DFT results

[HSE06 on r2SCAN geometries] low-density a-InGaZnO4 (ρ = 5.24 g/cm³), O atom (bonded to 2 In and 1 Zn; 3.95 Å from the defect) at interstitial H (charge -1; as a hydroxyl; nearest metals Zn at 2.4 Å, Zn at 2.4 Å, Ga at 2.7 Å, In at 3.0 Å and Zn at 3.4 Å) (remark: such values missed their lab check; a learned potential made the glass; metals trap two of the electrons, and in HSE06 such forms are almost never as stable as charge +1; includes a lasting rearrangement of the glass): ¹⁷O QCC (C_Q) = 5.43 MHz